DFT results

When tetragonal SrAuIn2Ge in I4mm is calculated with DFT-LDA (remark: doubtful: it includes the strain energy of another functional's geometry), the formation energy is -0.52 eV/atom.